Simulation summary

wurtzite Zn0.67Mg0.33O with 4.17% Sr on the cation sublattice, single-domain, fully relaxed Zn30Mg16Sr2O48 supercell, one special quasi-random structure / hybrid DFT (HSE06) (remark: not checked against measurements) / piezoelectric tensor component e33: 1.36 C/m² / piezoelectric tensor component e31: -0.57 C/m² / piezoelectric tensor component e15: -0.42 C/m² / effective piezoelectric stress coefficient e31,f of a clamped film: -1.30 C/m²
polar orthorhombic ZrO2 whose cation sites are 3.12% Al and 3.12% Ga, with 1.56% of the O sites vacant to compensate, mechanically free, single Zr30AlGaO63 SQS, monodomain, long axis as 1, polarization as 3, sign of P taken from the fluorite reference / r2SCAN+rVV10 (remark: not checked against measurements; functionals disagree widely) / piezoelectric tensor component e33: -1.51 C/m²